Calculated properties

Within hybrid DFT (HSE06), the Se_S defect in orthorhombic CsCuS (Cmcm, No. 63) (1/12 substitution) is found to have a substitution energy of 0.1 eV.

tetragonal Hf₃Zr₂N₅ (I4/mmm, No. 139) was studied in DFT-PBEsol, where its density of states within about 0.4 eV of the Fermi level equals 0.320 states/eV per atom.

Within TASK, the neutral Y_In defect in hexagonal Y₃InN₂ (P6₃/mmc, No. 194) (36-atom supercell) is found to have a density of states within about 0.4 eV of the Fermi level of 0.411 states/eV per atom.

Within hybrid DFT (HSE06), Sb substituting for Se in SrAu2SiSe4 (I222) (6.25% Sb) is found to have a calculated widest gap near the Fermi level of 0.966 eV and a calculated gap between filled and empty levels of 0.000 eV.